Calculated properties

PtMoS₄ in No. 164 by GFN1-xTB (tight binding) (remark: doubtful: it relaxed to a cell whose proportions differ from the given one's by over 8%) => elastic constant C33 85.16 GPa, elastic constant C44 0.43 GPa, Poisson's ratio (Hill average) 0.416